Within DFT (r2SCAN), monoclinic silver permanganate [P21/c, monoclinic] is found to have an electron effective mass m* of 2.90 m₀.

C12H10CuN6O3 [P-1] was studied in r2SCAN+rVV10, where its electron effective mass m* equals 41.00 m₀.

cubic K2ScPuO6 [Fm-3m, cubic] was studied in DFT (r2SCAN), where its electron effective mass m* equals 8.50 m₀.

Within DFT (r2SCAN), rhombohedral Ba2SrU3N8 [R3m, rhombohedral] is found to have an electron effective mass m* of 22.00 m₀.

trigonal Ba2(CN2)F2 [P-3m1, trigonal] was studied in DFT (r2SCAN), where its electron effective mass m* equals 0.63 m₀.

Within r2SCAN+rVV10, RaN [C2/m] is found to have an electron effective mass m* of 0.76 m₀.

Within r2SCAN+rVV10, triclinic C12H12Na2O14Rb2 [P-1, triclinic] is found to have an electron effective mass m* of 15.00 m₀.

monoclinic Sr2Cu2ZrSe5 [C2/m, monoclinic] was studied in DFT (r2SCAN), where its electron effective mass m* equals 0.47 m₀.

orthorhombic GeS [Pnma] was studied in r2SCAN+rVV10, where its electron effective mass m* equals 0.34 m₀.

Within r2SCAN+rVV10, triclinic C20H17ClN2O4 [P1, triclinic] is found to have an electron effective mass m* of 18.00 m₀.

CaYCuTeS2 [Cmcm] was studied in DFT (r2SCAN), where its electron effective mass m* equals 0.76 m₀.

BaSr3Mn4O12 [P-6m2] was studied in r2SCAN+U, where its electron effective mass m* equals 2.80 m₀.

Within r2SCAN+rVV10, BaSnOTe [Pnma] is found to have an electron effective mass m* of 0.27 m₀.

monoclinic CoRhTiSe4 [Cm, monoclinic] was studied in DFT (r2SCAN), where its electron effective mass m* equals 0.54 m₀.

Within DFT (r2SCAN), trigonal Eu3ZnNb2O9 [P-3m1, trigonal] is found to have an electron effective mass m* of 0.79 m₀.

K5AsS4Cl2 [Amm2] was studied in r2SCAN+rVV10, where its electron effective mass m* equals 1.70 m₀.

Within r2SCAN+rVV10, triclinic C19H13BrO [P-1, triclinic] is found to have an electron effective mass m* of 16.00 m₀.

Within r2SCAN+U, trigonal Sr3Cr2MoO9 [P-3m1, trigonal] is found to have an electron effective mass m* of 2.70 m₀.

Within r2SCAN+U, monoclinic V3Sb(PO4)4 [Pm, monoclinic] is found to have an electron effective mass m* of 6.40 m₀.

monoclinic Li4ScSbO6 [C2, monoclinic] was studied in DFT (r2SCAN), where its electron effective mass m* equals 0.72 m₀.

orthorhombic CaGdCuS3 [Cmcm, orthorhombic] was studied in DFT (r2SCAN), where its electron effective mass m* equals 0.80 m₀.

Within r2SCAN+rVV10, orthorhombic CaAg2GeSe4 [I222, orthorhombic] is found to have an electron effective mass m* of 0.32 m₀.

monoclinic Sn2OF2 [P21/m, monoclinic] was studied in r2SCAN+rVV10, where its electron effective mass m* equals 0.71 m₀.

Within r2SCAN+rVV10, CsTcHCl6 [Cm] is found to have an electron effective mass m* of 25.00 m₀.

Within r2SCAN+rVV10, triclinic Tl3PuSb2S6 [P-1, triclinic] is found to have an electron effective mass m* of 0.44 m₀.

Li2Be2O3 [C2/c] was studied in DFT (r2SCAN), where its electron effective mass m* equals 0.74 m₀.

Within r2SCAN+rVV10, monoclinic Y3NTe3 [P21/c, monoclinic] is found to have an electron effective mass m* of 1.10 m₀.

triclinic C2H2AgN3 [P-1, triclinic] was studied in r2SCAN+rVV10, where its electron effective mass m* equals 0.76 m₀.

tetragonal lanthanum oxyselenide [I4/mmm, tetragonal] was studied in DFT (r2SCAN), where its electron effective mass m* equals 1.10 m₀.

cubic Rb2PbMnCl6 [Fm-3m, cubic] was studied in r2SCAN+U+rVV10, where its electron effective mass m* equals 0.59 m₀.

trigonal Tl2TiF6 [P-3m1, trigonal] was studied in DFT (r2SCAN), where its electron effective mass m* equals 18.00 m₀.

triclinic TlMoCl5 [P-1, triclinic] was studied in r2SCAN+U+rVV10, where its electron effective mass m* equals 1.50 m₀.